Computed values

HSE06 on r²SCAN geometries run on melt-quenched amorphous InGaZnO4 (quench rate 3 K/ps), Zn atom (with a share of the trapped electrons; neighbours O at 1.92, 2.09 and 2.11 Å; nearest metal Ga at 2.44 Å; 1.77 Å from the defect) at an O vacancy (charge 0; the missing O was bonded to 1 Ga and 2 Zn; nearest metals Ga at 1.4 Å, Zn at 1.8 Å, Zn at 1.9 Å, Ga at 2.9 Å and Ga at 3.0 Å) (remark: such values missed their lab check; a learned potential made the glass) finished: ⁶⁷Zn quadrupole coupling constant (C_Q) = -17.6 MHz, asymmetry ηQ of the quadrupole coupling tensor = 0.35
HSE06 on r²SCAN geometries run on amorphous InGaZnO_x (In/Ga/Zn molar ratio 5/1/6), Zn atom (bonded to 4 O; to 5 O without the defect; 3.99 Å from the defect) at interstitial H (charge -1; as H on metal; nearest metals Zn at 1.9 Å, In at 2.0 Å, In at 2.2 Å, Zn at 3.2 Å and Ga at 3.3 Å) (remark: such values missed their lab check; a learned potential made the glass; usually not the lowest form at this charge) finished: ⁶⁷Zn quadrupole coupling constant (C_Q) = -23.8 MHz
LAK on r²SCAN geometries run on amorphous Ga-Zn-O with Ga:Zn = 1:5, Zn atom (bonded to 4 O; 2.75 Å from the defect) at an O vacancy holding two H (charge +2; as one H on metal and a hydroxyl; the missing O was bonded to 4 Zn; nearest metals Zn at 2.1 Å, Zn at 2.2 Å, Zn at 2.3 Å, Zn at 2.8 Å and Zn at 3.7 Å) (remark: such values missed their lab check; a learned potential made the glass) finished: ⁶⁷Zn quadrupole coupling constant (C_Q) = 23.4 MHz